The point defect Ca_{Sn} in rutile tin dioxide in P42/mnm, No. 136 (charge -1, spin 1/2, about Cs symmetry, nucleus: Sn with 6 O at 1.99 to 2.12 Å, 2.12 Å from the atom with the most spin) was studied in PBEsol on HSE06 geometries, where its Voronoi spin population of the atom equals -0.005 electrons. Within hybrid DFT (HSE06), a La_{Hf}-Nb_{Hf} pair in monoclinic hafnium oxide (charge -1, spin 1/2, about C1 symmetry, nucleus: La with 7 O at 2.25 to 2.44 Å, part of the defect, 3.34 Å from the atom with the most spin) is found to have a Voronoi spin population of the atom of 0.001 electrons and an atomic f spin population ρ_f (PAW sphere) of 0.001 electrons.